Computed values

formula  symmetry  case  functional  remark  result
LaYSc<sub>2</sub>Sb<sub>2</sub>  Imma  -  SevenNet-l3i5 (machine-learned potential)  -  bulk modulus 66 GPa
Na<sub>2</sub>MgSiS<sub>4</sub>  I-42m  -  MACE-MPA-0 (machine-learned potential)  -  lowest optical phonon at the zone centre (negative if imaginary) 54.64 cm⁻¹
InGeSbTe<sub>3</sub>  P3m1  -  DFT (PBEsol)  -  energy of formation -0.14 eV/atom
FrAgCuPo<sub>2</sub>  I-4m2  -  r2SCAN+D3(BJ)-ATM+SOC  -  volume 33.1 Å³/atom
Na<sub>2</sub>LiRhCl<sub>6</sub>  R3  +0.8% uniaxial deformation along [0001]  DFT (r2SCAN)  -  lattice constant a 6.431 Å; lattice constant c 19.91 Å; density 2.574 g/cm³; mean distance to the nearest neighbour 2.459 Å; shortest distance from Cl to its first shell of neighbours 2.367 Å; longest distance from Cl to its first shell of neighbours 2.840 Å
In4Ga3P3As4  R3m  -  DFT (r2SCAN)  without LO-TO splitting  top optical phonon 361 cm-1
Ba<sub>4</sub>SbBiO  I4mm  -  hybrid DFT (HSE06)  -  energy of formation -1.65 eV/atom
Zn<sub>4</sub>SSe<sub>2</sub>Te  I-42m  -  DFT (PBEsol)  -  theoretical smallest direct gap 1.295 eV
Zr<sub>4</sub>LiAg  P4/mmm  -  WC  -  density of states within about 0.4 eV of the Fermi level 0.883 states/eV per atom
monoclinic Cu<sub>2</sub>GeS<sub>3</sub>  -  -  DFT (r2SCAN)  -  shortest distance from Ge to its first shell of neighbours 2.211 Å; longest distance from Ge to its first shell of neighbours 2.352 Å
Ag4SiGeTe6  Cm  -  DFT (PBEsol)  -  lowest optical phonon at the zone centre (negative if imaginary) 25.16 cm⁻¹
bcc SF<sub>6</sub>  -  -  PBEsol+D3(BJ)  without LO-TO splitting  top optical phonon 862 cm-1
Ta5Mo3  Cmmm  -  DFT (r2SCAN)  -  electron-phonon coupling constant λ 0.494; electrons' mean free path at 300 K 7.333 nm
Ba4PtP  P2/m  -1% biaxial strain in the (010) plane  rMGGAC  -  density of states within about 0.2 eV of the Fermi level 0.612 states/eV per atom
LaPtI  P-3m1  -  r2SCAN+D3(BJ)  without LO-TO splitting  top optical phonon 168 cm-1
ordered Rh<sub>3</sub>As<sub>1.5</sub>P<sub>0.5</sub>  Fmm2  -  DFT (r2SCAN)  -  mean distance from As to its 7 nearest neighbours 2.490 Å
Fr<sub>2</sub>AgAsCl<sub>6</sub>  Fm-3m  biaxially strained by -1.2% in the (001) plane  hybrid DFT (HSE06)  -  theoretical band gap 2.10 eV
Ba<sub>3</sub>Cu<sub>2</sub>O<sub>5</sub>  Immm  -  r2SCAN+rVV10  -  density of states within about 0.2 eV of the Fermi level 0.205 states/eV per atom
BaCu<sub>3</sub>  R-3m  -  vdW-DF-cx  doubtful  mean Fermi velocity 4.529 10⁵ m/s
Ir<sub>2</sub>CuAl  Fm-3m  -  MACE-MPA-0 (machine-learned potential)  without LO-TO splitting  top optical phonon 292 cm-1
trigonal LaSnSbO₆  P312  -  hybrid DFT (HSE06)  -  energy of formation -2.20 eV/atom
MnFe<sub>2</sub>Rh  I4/mmm  -  DFT-LDA  doubtful: it includes the strain energy of another functional's geometry  energy of formation 0.08 eV/atom
ordered Sr<sub>1.5</sub>Ca<sub>0.5</sub>Mg  P4/mmm  -  vdW-DF3-opt1  doubtful: it includes the strain energy of another functional's geometry  energy of formation -0.04 eV/atom
Ti3MoSi2  Fmm2  -  hybrid DFT (HSE06)  -  theoretical band gap 0.00 eV